[DFT-PBEsol] amorphous SiO2 slab bearing 4.1 OH per square nanometer of surface, band of the O-H stretch of hydrogen-bonded OH bonded to Si (the lower in wavenumber of 2 such; one mode per cell) at the reacting site before the step O-H* + SiMe3(OEt) → O-SiMe2(OEt)* + CH4, cell area 1.5 nm² (remark: such values missed their lab check in r2SCAN+rVV10; one small patch, and a learned potential made the glass): harmonic vibrational wavenumber ν̃ = 3166 cm-1
[rev-vdW-DF2] Ru(cod)(CO)3 adsorbed on Ru(0001) precovered with 7.5 O per nm², 1.59 nm² cell, cod: 1,5-cyclooctadiene (remark: a ligand is bound by another atom than usual): shortest Ru-Ru bond length at the adsorbate/surface interface = 2.84 Å, shortest C-Ru distance (adsorbate C, surface Ru) = 2.00 Å, shortest O-Ru distance (adsorbate O, surface Ru) = 2.17 Å, longest Ru-C bond length in the adsorbate = 2.28 Å, maximum C-C bond length within the adsorbate = 1.54 Å, longest Ru-O bond length in the adsorbate = 2.39 Å
[HSE06 ΔSCF on r²SCAN+rVV10 geometries] fluorinated monoclinic HfO2(001) surface with 7.6 bridging F atoms per nm², S atom (bonded to 2 H, and to Hf of the surface; donating an H bond to O) of intact adsorbed H2S, adsorbate coverage of 0.95 per nm² (remark: its lab check passed, but had no case like this; one of several forms of this termination; the surface is metastable, as it has a lower form): E_B(S 2p3/2) (adsorbate-free surface E_vac = 0, calibrated to one experimental line) = 169.93 eV
[ωB97M(2) with measured sublimation enthalpies] reaction Ir(acac)(CO)2(g) + 3/2 N2H4(g) → Ir(s) + 3 HCN(g) + 4 CO(g) + 5 H2(g), acac: acetylacetonate (remark: the same calculation in ωB97M-V missed its lab check): change in enthalpy on reaction, ΔH, at 298 K = 5.72 eV
[PBEsol on HSE06 geometries] θ-Al2O3 (space group C2/m), N on O's site next to a vacancy of Al, charge -1, spin 1/2, on the Al site with 4 O at a mean 1.77 Å and the O site with 3 Al at a mean 1.79 Å, about C1 symmetry (remark: this charge is never the stable one): total spin population on the Al atoms = 0.04 electrons, total spin population on the N atoms = 0.54 electrons, total spin population on the O atoms = 0.42 electrons
[LAK with a full core hole on r²SCAN geometries] amorphous In-Ga-Zn oxide (In:Ga:Zn = 5:1:3), O atom (of a hydroxyl; neighbours In at 2.18 Å (which has 5 O), In at 2.20 Å (6 O), Zn at 2.38 Å (5 O); H at 0.998 Å; 1.0 Å from the defect) at interstitial H (charge +1; as a hydroxyl; nearest metals Zn at 2.4 Å, Ga at 2.4 Å, In at 2.4 Å, In at 2.5 Å and Zn at 2.6 Å), 1 eV broadening, energy scale calibrated to ZnO's measured peak (remark: not checked against measurements; a learned potential made the glass): σ_abs at the only O K-edge peak = 1.08 Mb
[ωB97M-V/C-PCM//B3LYP-D4] In-O bond breaking in In(OH)2(H2O)-OSn(OH)3 by aqueous H3PO4, as a cluster model of an oxide of In, Ga, Zn or Sn (IGZO, ITO and the like), 3 additional explicit waters, etchant concentration 1 mol/L, via initial coordination of the entering group to the metal (remark: this method missed its lab check; the metal has fewer neighbors than in many solids, so may react far more easily than its film; the metal may hold too few waters; ωB97M-V's barriers on metals are below measured ones; forms with a further bridge, which can be much lower, were left out): free energy of activation ΔG_act (25 °C, max. rise from reactants or any prior minimum) = 27.0 kJ mol⁻¹, per-bond log10 TST rate (rate in s⁻¹) for 1 M etchant at T = 25 °C = 8.1
[DFT (r2SCAN)] amorphous In-Ga-Zn oxide (In:Ga:Zn = 2:1:3), Ga atom (bonded to 4 O at 1.81 to 1.86 Å), defect-free, quenched sample 7 (remark: such values missed their lab check; a learned potential made the glass): ⁷¹Ga C_Q = 9.6 MHz, electric field gradient asymmetry parameter = 0.78